Calculated properties

vdW-DF-cx predicts that CrMn<sub>2</sub>O<sub>6</sub>Zn in R3 has a magnetic moment of 0.40 μB/atom.